First-principles data

We ran B2GP-PLYP-D3(BJ)//ωB97X-D3(BJ) on loss of a neutral N atom on electron ionization of gaseous N(OH) to leave OH⁺ and 2 free electrons (remark: not checked against measurements) and found that its E_th (thermochemical, 0 K) is 15.91 eV.
We ran ωB97M-V/C-PCM//B3LYP-D4 on the wet-etch step in which aqueous HF2⁻ cleaves the SiC or SiCO model cluster Si(OH)3-CH2SiH3 at the Si-C bond (6 further explicit waters, etchant at 1 mol/L, associative path) (remark: this method missed its lab check) and found that its Gibbs free energy of association of the separated reactants into the reactant complex at 25 °C is 16.9 kJ mol⁻¹, its first transition-state free energy referenced to the reactants at infinite separation (silicon–fluorine bond formation, 25 °C) is 74.8 kJ mol⁻¹, its Gibbs energy of the addition intermediate at 25 °C measured from the isolated reactants is 55.5 kJ mol⁻¹, its TS2 free energy relative to the reactants at infinite separation (Si-C breaking, transfer of 3 H, T = 25 °C) is 146.5 kJ mol⁻¹ and its free energy of the product complex with respect to the isolated reactants at 25 °C is -82.9 kJ mol⁻¹.
We ran scalar-relativistic r²SCAN on the Ne–Cr pair (neutral atoms, isolated) (lowest electronic state found, head-on collision, by centre-of-mass energy) (remark: not checked against measurements) and found that its distance of closest approach r_0 at E = 1 eV is 1.925 Å, its distance of closest approach r_0 at E = 3 eV is 1.645 Å, its distance of closest approach r_0 at E = 10 eV is 1.346 Å, its distance of closest approach r_0 at E = 30 eV is 1.103 Å, its distance of closest approach r_0 at E = 100 eV is 0.815 Å and its distance of closest approach r_0 at E = 300 eV is 0.587 Å.
We ran PBEsol on HSE06 geometries on F in an interstitial position in zincblende Si0.5Ge0.5 [F-43m, cubic] (an ordered alloy, charge 0, spin 1/2, about Cs symmetry, nucleus: Si with 4 Ge at 2.38 to 2.40 Å, 5.51 Å from the atom with the most spin, mean of 2 alike) (remark: this charge is never the stable one; the isotropic part lacks core polarization) and found that its isotropic hyperfine interaction with the ²⁹Si nucleus is -27.2 MHz and its ²⁹Si anisotropic hyperfine parameter b (with A∥ = a + 2b) is -2.19 MHz.
When a surface Si atom (bonded to 3 Co and Si, and to Si of the adsorbate; level with the adsorbate-free surface's top heavy atom) beside intact adsorbed SiCl2 on pristine CoSi2(111) terminated by a complete Si–Co–Si triple layer (coverage 0.91 per nm²) is calculated with RPBE ΔSCF on r²SCAN+rVV10 geometries (remark: its lab check passed, but had no case like this), the E_B(Si 2p3/2) (E_F = 0, calibrated to one experimental line) is 98.90 eV and the Si 2p3/2 relative binding energy (substrate line set to zero) is -0.59 eV.
We ran RPBE//rev-vdW-DF2 on an adlayer of NH2 on Si-terminated PtSi(011) (axes b < a < c) (1.58 nm² cell) (remark: not checked against measurements) and found that its mean formation energy per adsorbate at 0.6 per nm², against NH3(g) and H2(g) is -0.84 eV, its mean formation energy per adsorbate at 2.5 per nm², against NH3(g) and H2(g) is -0.84 eV and its mean formation energy per adsorbate at 5.1 per nm², against NH3(g) and H2(g) is -0.85 eV.
When diffusion of the N vacancy along the (0001) twin boundary in WC-type TaN is calculated with RPBE (remark: not checked against measurements), the energy of the defect at the boundary minus that of the same defect in bulk TaN is -1.76 eV.
We ran transition-state theory with Eckart tunneling on ωB97M-V//ωB97X-D3(BJ) on the gas-phase protolysis SiHCl3 + CH3CH(CH3)OH → SiCl3OCH(CH3)2 + H2 (remark: this method missed its lab check on rates) and found that its log10 of the per-collision reaction probability at 100 °C in the high-pressure limit is -20.7, its log10 of the per-collision reaction probability at 200 °C in the high-pressure limit is -17.8, its log10 of the per-collision reaction probability at 300 °C in the high-pressure limit is -15.8 and its log10 of the per-collision reaction probability at 400 °C in the high-pressure limit is -14.4.
We ran transition-state theory on ωB97M-V//r²SCAN+rVV10 (no better than guessing on published processes) on the initial uptake of (1,3-cyclohexadiene)(p-cymene)ruthenium with no inhibitor on amorphous Si3N4 surface with 4.3 NH2 and 4.3 NH groups per nm², as against an amorphous SiO2 surface with 4.1 OH groups per nm² (precursor at 10 Pa) (remark: r2SCAN+rVV10 missed its lab check on sticking probabilities; first steps on ideal surfaces, not a film's selectivity; one patch of a glass that a learned potential made; the limits are for a further step that takes 1 s or no time; the slab has a lower form; this approach missed its lab check on selectivity; uptake on Si3N4 may be too low; uptake on SiO2 may be too low) and found that its lower bound on log₁₀(r_Si3N4/r_SiO2) at 150 °C is -19.4, its lower bound on log₁₀(r_Si3N4/r_SiO2) at 250 °C is -18.1, its lower bound on log₁₀(r_Si3N4/r_SiO2) at 350 °C is -17.1, its upper-bound log10 uptake-rate ratio Si3N4/SiO2 at 150 °C is -9.1, its upper-bound log10 uptake-rate ratio Si3N4/SiO2 at 250 °C is -4.4 and its upper-bound log10 uptake-rate ratio Si3N4/SiO2 at 350 °C is -1.2.
When an O atom (neighbours Ga at 1.85 Å (which has 4 O), Ga at 1.95 Å (5 O), Ga at 2.14 Å (6 O), In at 2.17 Å (6 O)) in amorphous InGaZnO4 (defect-free, quenched sample 5, 1 eV broadening, energy scale calibrated to ZnO's measured peak) is calculated with r²SCAN with half a core hole (remark: such values missed their lab check; a learned potential made the glass), the O K-edge absorption onset at a cross section of 0.25 Mb is 532.95 eV, the spectral centroid E_c of the oxygen K-edge absorption in the range 528 to 548 eV is 539.43 eV, the O K-edge XAS peak position (1st of 3 peaks) is 534.7 eV, the O K-edge absorption peak energy (2nd of 3 peaks) is 536.5 eV and the O K-edge absorption peak energy (3rd of 3 peaks) is 540.0 eV.
We ran RPBE//r²SCAN+rVV10 on the reaction Si2H6(g) → SiH3* + SiH3* (dissociative adsorption) at the two atoms of one dimer (bare Si and bare Si) on Si(001) 2×1 surface, H-terminated away from the reaction site, with one Sb atom immediately beneath the site (2.36 nm² cell) (remark: not checked against measurements) and found that its adsorption energy before reaction, E(adsorbed) − E(separated) is 0.37 eV and its ΔE_rxn from the separated reactants to the product is -1.02 eV.
We ran BEEF-vdW on rescaled rev-vdW-DF2 geometries on Zn in place of one Si atom 4.5 Å below the Si-terminated hexagonal MoSi2(10-11) surface (remark: the same calculation in rev-vdW-DF2 missed its lab check on pure metals) and found that its substitution energy of Zn for Si relative to bulk Zn and bulk Si is 0.99 eV.
We ran r²SCAN+rVV10 on 1,2,4-triazole adsorbed on bare W(110) (coverage 0.88 per nm², intact) and found that its net Bader charge of the adsorbate is -1.19 e and its adsorption-induced work function change is -0.71 eV.
We ran ωB97M-V/C-PCM//B3LYP-D4 on the aqueous cleavage of the Si-Si bond of SiH-Si at a corner of a ten-atom cage cut from silicon and capped with H, as on a (111) face (a cluster model of silicon) by HF (3 further explicit waters, etchant at 1 mol/L, associative path) (remark: this method missed its lab check) and found that its Gibbs free energy of association of the separated reactants into the reactant complex at 25 °C is 37.3 kJ mol⁻¹, its G(TS1) − ΣG(isolated reactants) at 25 °C (Si–F bond formation and 2 H transfers) is 100.5 kJ mol⁻¹, its relative Gibbs free energy of transition state 2 at 25 °C (Si–Si bond cleavage and H transfer, separated reactants taken as zero) is 138.3 kJ mol⁻¹ and its free energy of the product complex with respect to the isolated reactants at 25 °C is -8.3 kJ mol⁻¹.
We ran r²SCAN+rVV10 on an Al_Hf + V_O complex at the (100)-plane 180° domain wall in Pca2₁ orthorhombic HfO2 (with the tetragonal pattern reversed and the polar layers in register, charge +1, defect at (0, 0, 0) and (-0.25, -0.25, -0.25) of the non-polar parent's cell, 3-fold O site, one defect per 51 Å² of wall) (remark: not checked against measurements; the defect partly reverses its neighbours; uncorrected for its images' field, which can attract the wall; the defect changes its form as the wall passes) and found that its absolute difference in defect energy between the two domains is 0.005 eV.
When sphalerite-structure AlN:(Zn,Hf) with 16.7 at.% Zn and 16.7 at.% Hf relative to all cations (stress-free, one quasi-random Al32Zn8Hf8N48 cell) is calculated with PBEsol (remark: not checked against measurements), the E − E_wz is 28.6 meV per formula unit.
When the reaction Al(C2H5)3(g) + RuO4(g) → RuAl(s) + 3/2 C2H4(g) + 3/2 C2H6(g) + 2 O2(g) is calculated with CCSD(T) with measured sublimation enthalpies and rev-vdW-DF2's formation energy of the solid, the ΔH_r at 298 K is 1.07 eV.
We ran DD-r²SCAN on the complex formed by H in an interstitial position and N in an interstitial position in monoclinic HfO2 (net spin 1 μB at charge +1 and 0 μB at charge 0, in a metastable form at charge +1) (remark: one charge is never the lowest (negative U); such values missed their lab check) and found that its free-to-bound emission linewidth at 0 K (electron capture in charge state +1) is 0.53 eV.
We ran PBE0-D3(BJ) on r²SCAN+rVV10 geometries on the reaction Si-C + H2 → Si-H + H-C of one molecule with one Si-C bond in amorphous SiOCN with 11 at.% H (Si40O40N18C10H14 model) (at one 1.93 Å bond picked as typical, with the attacked Si bonded to 1 O, 1 N and 2 C, and the leaving C to 4 Si at angles of 102°, 107° and 113° to the bond) (remark: the same calculation in r2SCAN+rVV10 missed its lab check on reaction energies; the glass is a bond-switching model) and found that its reaction energy relative to the gas-phase molecule and the pristine glass (negative = exothermic) is 1.07 eV.
When a self-supporting film (orientation (111), thickness 1.15 nm) of Al [Fm-3m, cubic] (5 atomic layers, with 7.3 O atoms/nm² adsorbed in an ordered layer on the top face, 300 K, current along [1-21]) is calculated with PBEsol on rescaled r²SCAN geometries (remark: not checked against measurements), the conductance per unit width in the ballistic limit is 13.3 G₀/nm, the ballistic electrical conductance divided by cross-section area is 0.890 ×10¹⁵ S/m², the ballistic conductance per area normalized to the bulk value is 0.594, the bulk-normalized conductivity (CRTA, same τ as bulk) is 0.357 and the ballistic conductance relative to the clean film along the same crystal direction is 0.629.
We ran r²SCAN ΔSCF on r²SCAN+rVV10 geometries on a surface F atom (bonded to Al of the adsorbate; 0.7 Å below the adsorbate-free surface's top heavy atom) beside reacted AlMe2Cl (split into CH3AlClF (with F from the slab, on F) and CH3 (on Si)) on Si(100)-(2×1), with one F on each dimer atom (coverage 0.85 per nm²) (remark: its lab check passed, but had no case like this; other products may be lower) and found that its F 1s core-level binding energy (CLBE, from the surface's pre-adsorption vacuum level, aligned to one measured peak) is 691.10 eV.
We ran LDA on r²SCAN+rVV10 geometries on an unsupported (001) nanosheet comprising 6 cationic layers of t-ZrO2 (P42/nmc) (indexed on a 3.6 × 3.6 × 5.2 Å cell, bare) (remark: not checked against measurements) and found that its surface energy σ (mean of both faces) is 1.7 J/m², its total energy relative to the bulk m-phase (P21/c) is 502.1 meV per cation, its E(parent bulk) − E(monoclinic P21/c bulk) is 54.7 meV per cation and its absolute value of the vacuum-level discontinuity across the film is 0.00 eV.
When gaseous P(OEt)⁺ (cation of: ethoxophosphorus) is calculated with ωB97M-V//ωB97X-D3(BJ), the spin multiplicity of the lowest electronic state is 2.
When interfacial C in the Cu(111)/SiO2(0001) coincidence interface (crystalline SiO2, α-quartz structure, O-terminated) (one solute atom per 0.66 nm², matched at 4:1 surface cells, rotated by 0°, SiO2 strained by 2.8% and 2.8%) is calculated with PBEsol (remark: not checked against measurements; an idealized interface, with no sites tried inside the SiO2; a lower, rearranged form isn't counted), the energy change on moving the solute from an interstitial site in bulk Cu to the most stable segregation site is -0.56 eV.
We ran r2SCAN on a vacancy of In in zinc-blende InP [F-43m] (in its lowest form at each charge) and found that its ΔV_rel (q = -3, E_F = E_V) is -20.3 Å^3, its relaxation volume ΔV_rel of the -3 charge state, Fermi energy at the conduction band edge is -61.4 Å^3, its sensitivity of the defect formation energy to biaxial tensile strain in the (001) plane, charge state -3, electron chemical potential at the VBM is 79 meV/% and its rate of change of formation energy with axial tensile strain, stress applied along [110] only, charge -3, electron chemical potential at the valence band maximum is 39 meV/%.
We ran r²SCAN+rVV10 on rutile TiO2 with 2 Al_Ti and 1 V_O per 16-f.u. cell (lowest arrangement found, (101) film at +1% biaxial strain, space group P1, the ideal rutile cell's axes) (remark: not checked against measurements; the rutile cell can't hold a distortion that may lower it; for one orientation of the dopants) and found that its lattice parameter a is 4.593 Å, its b-axis lattice constant is 4.614 Å, its lattice constant c is 2.934 Å, its V/Z is 31.09 Å^3 and its greatest deviation of any interaxial angle from 90° is 1.1 deg.
When a Zn atom (bonded to 4 O; 3.67 Å from the defect) at an O vacancy holding one H (charge +1; as H on metal; the missing O was bonded to 2 Ga and 1 Zn; nearest metals Ga at 1.7 Å, Zn at 1.8 Å, Ga at 3.0 Å, Zn at 3.5 Å and Zn at 3.5 Å) in amorphous Ga-Zn oxide (Ga:Zn = 1:5) is calculated with HSE06 on r²SCAN geometries (remark: such values missed their lab check; a learned potential made the glass; includes a lasting rearrangement of the glass), the nuclear quadrupole coupling constant C_Q of ⁶⁷Zn is 33.0 MHz.
When the O–P pair (neutral atoms, isolated) (lowest electronic state found, head-on collision, by centre-of-mass energy) is calculated with scalar-relativistic Hartree-Fock (remark: not checked against measurements), the distance of closest approach r_0 at E = 1 eV is 1.197 Å, the distance of closest approach r_0 at E = 3 eV is 1.154 Å, the distance of closest approach r_0 at E = 10 eV is 1.061 Å, the distance of closest approach r_0 at E = 30 eV is 0.929 Å, the distance of closest approach r_0 at E = 100 eV is 0.742 Å and the distance of closest approach r_0 at E = 300 eV is 0.515 Å.
We ran ωB97M-V//ωB97X-D3(BJ) on the electron-attachment-induced cleavage of vapor-phase SiHI into neutral SiI and the atomic hydrogen anion (remark: not checked against measurements) and found that its E_th (thermochemical, 0 K) is 2.33 eV.
We ran CCSD(T) with measured sublimation enthalpies on the reaction Mo(CH2CHCHCH2)3(g) + 3 CH3CH2OH(g) → Mo(s) + 3 CH3CHO(g) + 6 C2H4(g) and found that its ΔH_r at 298 K is 1.72 eV.
When the reaction Al* + 3 F* + HI(g) → Al vacancy + AlF2I(g) + HF(g) at a top Al atom (originally bonded to 5 F) on α-AlF3(01-12) at its fivefold site (1.92 nm² cell) is calculated with ωB97M-V//r²SCAN+rVV10 (remark: r2SCAN+rVV10 missed its lab check on which materials etch), the overall ΔE per removed atom is 5.78 eV.
We ran RPBE on the Mo adatom on Si-terminated A15 Mo3Si(110) (ideal cut, lowest-energy termination) (remark: the same calculation in r2SCAN missed its lab check on pure metals' adatoms; a lower path may exist; uses lower magnetic states in which it wasn't relaxed) and found that its migration energy perpendicular to [001] is 1.77 eV and its diffusion activation energy Q = E_f + E_m across [001], stoichiometric crystal at 300 °C is 2.94 eV.